We ran r2SCAN on Dy2SbO2 [I4/mmm] and found that its net moment is 2.0 μB/atom. We ran optB88-vdW on TaRhCo4 [F-43m] and found that its net moment is 0.9 μB/atom. When CoPd5 [Cmmm] (2.5 GPa) is calculated with LDA (VWN), the net moment is 0.6 μB/atom. When Co3PtCu4 [P2/m] (-0.8% biaxial strain in the (001) plane) is calculated with r2SCAN, the net moment is 0.7 μB/atom. We ran PBEsol on Gd9ZnGa2 [Cmmm] and found that its net moment is 5.6 μB/atom. We ran MS-PBEl on BiRuF6 [R-3] and found that its net moment is 0.1 μB/atom. When Fe4CoPd2Ni [I4/mmm] (biaxial ε∥ = +1.2%, (001) plane) is calculated with PBEsol, the net moment is 1.7 μB/atom. We ran r2SCAN on CrAu2Ni [I-4m2] (-3.6% [110] uniaxial strain, lateral dimensions fixed) and found that its net moment is 0.0 μB/atom. When HfZrTi2Cr2Ru2 [P-4m2] is calculated with rVV10, the net moment is 0.3 μB/atom. We ran PBEsol on TiAlTa2O8 [P2] and found that its net moment is 0.1 μB/atom. When CrWN2 [R3m] (parallel spin alignment) is calculated with PBEsol, the net moment is 0.4 μB/atom. We ran TPSS on Sc3CoAu2 [P4/mmm] and found that its net moment is 0.1 μB/atom.